Computed values

Formula & Case & Functional & Remark & Result \\
\hline
bare amorphous Al2O3 & one impact of a neutral 50 eV Ar atom, incident along the normal, on a line that passes 0.83 Å from O 1.5 Å below the top and 1.21 Å from Al 1.9 Å below the top, slab at 0 K & r²SCAN+rVV10 on r²SCAN geometries & not checked against measurements; one trajectory, not a mean; a learned potential made the glass & energy of the relaxed slab containing the Ar, plus the ejecta at rest, minus that of the untouched slab and the free projectile 3.98 eV \\
chlorine-terminated silicon (100) in the 2×1 reconstruction (one Cl at each end of every dimer) & one impact of a neutral 25 eV Ar atom, perpendicular incidence, target point 0.1 Å from the highest Si, line 0.75 Å from Cl lying 1.9 Å above the top and 0.10 Å from Si lying at the top, substrate at 0 K & PBEsol on r²SCAN geometries & not checked against measurements; a longer run might end differently; one trajectory, not a mean; too near zero to tell its sign & ΔE from the pre-impact slab and free projectile to the relaxed slab and everything that left it, at rest 0.00 eV \\
F- and NH-containing amorphous Si$_{3}$N$_{4}$ after atomic rearrangement & one impact of a neutral 50 eV Ar atom, incident at 75° from the normal, on a line that passes 0.80 Å from H 0.7 Å above the top and 1.53 Å from N at the top, slab at 0 K & r²SCAN & not checked against measurements; a longer run might end differently; one trajectory, not a mean; a learned potential made the glass & ΔE from the pre-impact slab and free projectile to the relaxed slab and everything that left it, at rest 2.88 eV \\
clean Ru(0001) surface & one impact of a neutral 35 eV Ar atom, perpendicular incidence, nominal impact point 0.1 Å from the topmost Ru, incidence axis 0.10 Å from Ru in the top layer and 1.48 Å from Ru 2.0 Å below that layer, T$_{s}$ = 0 K & r²SCAN+rVV10 on r²SCAN geometries & not checked against measurements; not converged with the k-mesh; one trajectory, not a mean & ΔE from the pre-impact slab and free projectile to the relaxed slab and everything that left it, at rest 2.97 eV \\
chlorinated m-HfO$_{2}$($\bar{1}$11) with 2.3 on-top Cl and 6.9 bridge-site Cl per nm² & one impact of a neutral 50 eV Ar atom, normal incidence, b(Cl) = 0.48 Å and b(Hf) = 1.72 Å, with Cl 1.1 Å above and Hf 0.6 Å below the top, T$_{s}$ = 0 K & r²SCAN+rVV10 on r²SCAN geometries & not checked against measurements; one trajectory, not a mean & ΔE from the pre-impact slab and free projectile to the relaxed slab and everything that left it, at rest 2.28 eV \\
α-quartz SiO$_{2}$(0001) (9.7 geminal silanols per nm²) with 6.3 OH per nm² replaced by F & one impact of a neutral 25 eV Ar atom, perpendicular impact, aimed 0.42 Å laterally from a surface F at the very top and 1.70 Å from a H atom 0.1 Å beneath the top, 0 K slab & r²SCAN & not checked against measurements; one trajectory, not a mean & ΔE from the pre-impact slab and free projectile to the relaxed slab and everything that left it, at rest 3.94 eV \\
clean Si$_{0.5}$Ge$_{0.5}$(100) p(2x2) slab with tilted dimers & one impact of a neutral 15 eV Ar atom, incident along the normal, aimed at a point 0.1 Å from the highest Si atom, on a line that passes 0.10 Å from Si 0.9 Å below the top and 1.97 Å from Ge 3.1 Å below the top, slab at 0 K & RPBE on r²SCAN geometries & not checked against measurements; not converged with the k-mesh; one trajectory, not a mean & ΔE from the pre-impact slab and free projectile to the relaxed slab and everything that left it, at rest 2.16 eV \\
clean W(110) surface & one impact of a neutral 75 eV Ar atom, incident along the surface normal, impact point 0.1 Å from the centre of the widest gap among the topmost atoms, path 1.57 Å from one top W and 1.73 Å from another top W, substrate at 0 K & RPBE on r²SCAN geometries & not checked against measurements; an atom ended towards the impact's periodic image; a longer run might end differently; one trajectory, not a mean & ΔE from the pre-impact slab and free projectile to the relaxed slab and everything that left it, at rest 3.13 eV \\